First-principles data

With DFT-PBEsol, we obtain for polar orthorhombic (Pca21) HfO<sub>2</sub> with Y on 6.25% of the cation sites and compensating vacancies on 1.56% of the O sites ((001)-oriented film, ε = -1% (biaxial), one Hf<sub>30</sub>Y<sub>2</sub>O<sub>63</sub> special quasirandom structure, monodomain, x1 along the long cell axis, x3 along P referenced to fluorite) (remark: not checked against measurements) an elastic stiffness C<sub>11</sub> of 405 GPa, an elastic stiffness C<sub>22</sub> of 387 GPa, an elastic stiffness C<sub>33</sub> of 394 GPa, an elastic stiffness C<sub>23</sub> of 137 GPa, an elastic stiffness C<sub>13</sub> of 131 GPa and an elastic stiffness C<sub>12</sub> of 173 GPa.
With PBEsol (partly with r2SCAN force constants) + T-matrix and Boltzmann transport, we obtain for Hf on Ga's site in ZnInGaO4 in R3m (ordered model, charge +1, no free-carrier scattering, 1e20 defects/cm³) (remark: the same calculation in r2SCAN missed its lab check on dopants that give free carriers; the defect's scattering is probably a little low; the real, disordered material conducts heat much less well) an average phonon-defect scattering rate at 0.5 THz due to force-constant changes only of 0.0046 ns⁻¹, an average phonon-defect scattering rate at 1 THz due to force-constant changes only of 0.070 ns⁻¹, an average phonon-defect scattering rate at 1.5 THz due to force-constant changes only of 0.35 ns⁻¹, an average phonon-defect scattering rate at 2 THz due to force-constant changes only of 1.3 ns⁻¹, an average phonon-defect scattering rate at 3 THz due to force-constant changes only of 25 ns⁻¹ and an average phonon-defect scattering rate at 4 THz due to force-constant changes only of 33 ns⁻¹.
Calculations on the aqueous cleavage of the Zr-O bond of Zr(OH)2F-OZr(OH)3 (a cluster model of ZrO2) by OH⁻ (3 further explicit waters, etchant at 1 mol/L, hydrolysis) with ωB97M-V/C-PCM//B3LYP-D4 (remark: this method missed its lab check; includes the metal's uptake of water; the metal may hold too few waters; forms with a further bridge, which can be much lower, were left out) yield a Gibbs free energy of the reactant complex relative to the separated reactants at 25 °C of -158.2 kJ/mol, a Gibbs free energy of activation for Zr–O bond cleavage at 25 °C relative to the separated reactants of -95.2 kJ/mol and a Gibbs energy ΔG of the post-reactive complex relative to the reactants at infinite separation (25 °C) of -148.7 kJ/mol.
With rev-vdW-DF2, we obtain for BH3 adsorbed on bare W(110) (coverage 0.88 per nm², intact) (remark: the same calculation in r2SCAN+rVV10 missed its lab check; counts from the monomer, though the vapour can be largely dimers) an energy of adsorption, negative when adsorption is favorable of -3.16 eV.
With RPBE on r2SCAN geometries, we obtain for substitutional Mn on the Nb site at the maximum of the generalized stacking fault energy (GSFE) curve for 1/2[1-11] slip on the (110) plane in cubic Nb in Im-3m (remark: not checked against measurements; this method finds another magnetic state) an E<sub>seg</sub> at the site nearest the fault plane, negative for binding of 0.027 eV and an E<sub>seg</sub> at the most stable site near the fault, negative for binding of 0.005 eV.
Calculations on the band of the symmetric Si-Cl stretch of Cl bonded to Si (mixed with the Si-Si stretch of Si bonded to three Cl and Si; one mode per cell) at the reacting site after the step SiHCl3(g) → SiCl3* + H* (at two bonded surface atoms (bare Si and bare Si)) on otherwise hydrogen-terminated Si(110) surface (lateral cell size 1.3 nm²) with r2SCAN+rVV10 (remark: the product may have lower forms) yield a d<sub>avg</sub> of the bonds involved in the stretching mode of 2.053 Å, a Cartesian force constant of the bonded pair projected onto the bond axis of 14.2 eV/Å² and a participation of the named motion in the band of 52 %.
Calculations on layered hexagonal (held flat) GaN with Zn on 12.5% of the cation sites and Hf on 12.5% of the cation sites (stress-free, one quasi-random Ga36Zn6Hf6N48 cell) with DFT-PBEsol (remark: the same calculation in HSE06 missed its lab check) yield a computed bandgap (counting any defect levels) of 0.88 eV.
With ωB97M-V//PBE0-D3(BJ), we obtain for the gas-phase reaction Pt(CO)3(CNMe) → Pt(CO)2(CNMe) + CO (CNMe: methyl isocyanide) (remark: not checked against measurements) a ΔH<sub>diss</sub>(298 K) of the bond of 45.6 kJ/mol, a Gibbs energy change on reaction at 298 K and 1 bar of -3 kJ/mol, a Gibbs energy change on reaction at 500 K and 1 bar of -37 kJ/mol and a Gibbs energy change on reaction at 700 K and 1 bar of -71 kJ/mol.
Calculations on (3-aminopropyl)triethoxysilane adsorbed on β-Si3N4(0001) with 6.0 F and 6.0 NH per nm² (coverage 0.67 per nm², intact) with HSE06-D3//r2SCAN+rVV10 (remark: not checked against measurements) yield an energy of adsorption, negative when adsorption is favorable of -0.99 eV.
Calculations on gaseous RuBr(CO)2 (name: bromodicarbonylruthenium) with ωB97X-D3(BJ) yield a Ru–Br separation of 2.403 Å, a shortest distance from the central ruthenium atom to a ligand carbon atom of 1.824 Å, a longest Ru–C distance from the central atom to a ligand of 1.877 Å, a minimum Br-Ru-C angle of 111 deg, a θ<sub>max</sub>(Br–Ru–C) of 162 deg and an angle C-Ru-C of 87 deg.
With RPBE//rev-vdW-DF2, we obtain for the reaction CH3C(CH3)NCCH2* → CH3C(CH3)NC* + CH2* on Ni/Si-terminated NiSi(111) a transition-state energy relative to the adsorbed reactant of 0.73 eV.
With r2SCAN on HSE06 geometries, we obtain for a pair made of a N-on-O substitution and a N-on-O substitution (N<sub>O</sub>–N<sub>O</sub>) in bixbyite In<sub>2</sub>O<sub>3</sub> in Ia-3 (charge +1, spin 1/2, about C2 symmetry, nucleus: In with 5 O at 2.11 to 2.24 Å and 1 N at 2.30 Å, 2.3 Å from the atom with the most spin, mean of 2 alike) an indium-115 quadrupole coupling constant eQV_zz/h of -108 MHz and a Voronoi spin population of the atom of 0.001 electrons.